Calculated properties

InGaZnO₄ (amorphous, low density, 5.24 g/cm³), O atom (bonded to 2 In and 1 Ga; 3.34 Å from the defect) at an O vacancy holding one H (charge +1; as H on metal; the missing O was bonded to 1 In and 2 Zn; nearest metals In at 1.9 Å, Zn at 2.2 Å, Zn at 2.3 Å, Zn at 3.3 Å and In at 4.1 Å)
functional: DFT-r2SCAN
remark: not checked against measurements; a learned potential made the glass; includes a lasting rearrangement of the glass; without the cell's charged background, about 0.2 eV higher per unit of positive charge; with the core hole its sign may differ
ΔE_B(O 1s, initial state) with respect to the pristine-film O average: 0.13 eV
ΔE_B(O 1s, initial state) with respect to the same site in the defect-free cell: 0.28 eV